Calculated properties

| Compound | Case | Method | Remark | Ea relative to separately adsorbed reactants [eV] |
|---|---|---|---|---|
| reaction Ru(cymene)(tmm)* + O* → Ru(cyclo[C(CH(CH3)2)CHCHC(CH2)CHCH])(tmm)* + OH* on Ru(0001) | cymene: p-cymene, tmm: trimethylenemethane | optB88-vdW//rev-vdW-DF2 | the same calculation in rev-vdW-DF2 missed its lab check | 1.49 |